* Cu3PS4 (copper thiophosphate) [Pmn2_1, orthorhombic]: HSEsol theoretical maximum gap around the Fermi energy 2.221 eV, theoretical energy gap between occupied and unoccupied states 2.221 eV
* stishovite (silica) [P4_2/mnm, tetragonal], (100)-oriented surface, 19.0 Å thick layer: r2SCAN (remark: doubtful: it includes the strain energy of another functional's geometry) surface formation energy 1.38 J m-2 [experiment: SiO2 (amorphous): mean surface energy = 0.26 J/m² (siloxane (Si-O-Si) surface)]
* rutile-type chromium dioxide, Al substituting for Cr, site fraction 1/8: LDA (remark: doubtful: it includes the strain energy of another functional's geometry) substitutional energy -1.84 eV
* FeCoB (iron cobalt boride) [Fmmm, orthorhombic], Cu substituting for Fe, site fraction 1/12: PBEsol density of states N(E) averaged over approximately EF ± 0.4 eV 0.867 states/eV per atom, degree of spin polarisation around EF -28.34 %, total spin moment per cell 30.51 μB, maximum site-projected spin moment 1.779 μB
* HfGeTiSiO8 [I-4m2, tetragonal]: PBE0 (remark: doubtful: it includes the strain energy of another functional's geometry) enthalpy of mixing ΔH_mix from the I-4m2 end members HfGeSi2O8 and HfGeTi2O8 88.40 meV atom⁻¹
* KNa2AuO2 (potassium sodium gold oxide) [Pnnm, orthorhombic], (001)-oriented surface, 5.9 Å thick layer: HSE06@PBE ionization energy 4.37 eV
* WMoO6 (tungsten molybdenum oxide) [Pc, monoclinic], neutral native W interstitial, supercell of 32 atoms: PBE theoretical maximum gap around the Fermi energy 1.590 eV, theoretical energy gap between occupied and unoccupied states 0.000 eV
* MoWSe3Te, nanosheet: r2SCAN (remark: doubtful) ionization energy 5.06 eV